DFT results

r²SCAN+rVV10 with HSE06 band edges run on orthorhombic potassium trisulfide (100) on a cubic germanium telluride (110) substrate, fit 2 finished: valence band step from GeTe to K2S3 = -2.04 eV, conduction band step from GeTe to K2S3 = 0.0465 eV